Simulation summary

At the r2SCAN+rVV10 level, a tantalum(110)/Sr-terminated orthorhombic perovskite-type strontium hafnate (101) stack (remark: this method failed a lab check: a work of adhesion's change between two substrates) shows a separation work of 1.42 J/m², a Wad (capped at 2γ_metal) of 1.42 J/m² and a Young–Dupré contact angle of 120 degrees.
According to r2SCAN+rVV10, the titanium aluminide (001)/barium germanate (001) interface has a shortest distance across the interface of 2.00 Å and an interfacial dipole shift of 3.25 eV.
At the r2SCAN+rVV10 level, a gold(001)/ζ-Fe2N-type dimolybdenum carbide (111) stack shows a separation work of 3.07 J/m², a Wad (capped at 2γ_metal) of 2.79 J/m², a Young–Dupré contact angle of 0 degrees and a separation between the metal and substrate slabs of 1.33 Å.
According to r2SCAN+rVV10, a niobium(110)/Mo-terminated CuAl2-type dimolybdenum boride (001) stack (remark: this method failed its lab check) has a separation work of 5.23 J/m², a Wad (capped at 2γ_metal) of 4.96 J/m² and a Young–Dupré contact angle of 0 degrees.
According to r2SCAN, ScRh on AlGaN2(10-10) has an interface energy of 0.35 J/m².
According to r2SCAN, amorphous alumina with a crystalline Hf3Au metal gate (remark: a learned potential made the glass; this method failed its lab check) has an EWF of 3.477 eV.
At the dielectric-dependent PBE0 level, amorphous Al0.7Zn0.3O1.35 on 4H-SiC (remark: a learned potential made the glass) shows a calculated energy gap of the insulator of 6.051 eV.
According to r2SCAN, amorphous zirconia with a Ru3Zr metal gate (remark: a learned potential made the glass) has a work function Φ of the detached electrode of 3.822 eV and an unrelaxed work of adhesion of 3.055 J/m².